{"formula": "Sm4Ni10As7", "sg": "P-6", "xc": "r2SCAN+rVV10, from the Fermi surface", "mean plasma frequency [eV]": 1.70}
{"formula": "LiGa4GeO8", "sg": "F-43m", "xc": "r2SCAN, from the Fermi surface", "mean plasma frequency [eV]": 2.45}
{"formula": "NiAs-type IrSb", "xc": "r2SCAN, from the Fermi surface", "mean plasma frequency [eV]": 6.65}
{"formula": "Sr2BiSnO6", "sg": "P21/c", "xc": "r2SCAN, from the Fermi surface", "mean plasma frequency [eV]": 2.22}
{"formula": "LuHfB4", "sg": "P6/mmm", "xc": "r2SCAN, from the Fermi surface", "mean plasma frequency [eV]": 5.72}
{"formula": "Cd2GaC", "sg": "P-31m, #162", "xc": "r2SCAN, from the Fermi surface", "mean plasma frequency [eV]": 4.33}
{"formula": "Sc3SiN2", "sg": "P63/mmc, #194", "xc": "r2SCAN, from the Fermi surface", "mean plasma frequency [eV]": 3.58}
{"formula": "La2Rh3Al9", "sg": "Cmcm, #63", "xc": "r2SCAN, from the Fermi surface", "mean plasma frequency [eV]": 2.79}
{"formula": "Bi2Te", "sg": "P-3m1", "xc": "r2SCAN+rVV10, from the Fermi surface", "mean plasma frequency [eV]": 0.93}
{"formula": "Sc2NSe", "sg": "P63/mmc, #194", "xc": "r2SCAN, from the Fermi surface", "mean plasma frequency [eV]": 3.51}
{"formula": "Sc3Ni2In3", "sg": "P-62m, #189", "xc": "r2SCAN, from the Fermi surface", "mean plasma frequency [eV]": 3.97}
{"formula": "CuZn", "sg": "P-6m2, #187", "xc": "r2SCAN+rVV10, from the Fermi surface", "mean plasma frequency [eV]": 8.99}
{"formula": "Ta4Be2C5", "sg": "P-3m1", "xc": "r2SCAN, from the Fermi surface", "mean plasma frequency [eV]": 5.04}
{"formula": "HgSn4", "sg": "P6/mmm, #191", "xc": "r2SCAN, from the Fermi surface", "mean plasma frequency [eV]": 8.54}
{"formula": "ordered ZnGa0.5Al0.5", "sg": "R-3m, #166", "xc": "r2SCAN+rVV10, from the Fermi surface", "mean plasma frequency [eV]": 9.59}
{"formula": "Sc4Zr5", "sg": "R-3m, #166", "xc": "r2SCAN, from the Fermi surface", "mean plasma frequency [eV]": 2.78}